Simulation summary

PET-OMAD-S (machine-learned potential) run on InGa2P3 (P3m1) finished: enthalpy of formation = -0.31 eV/atom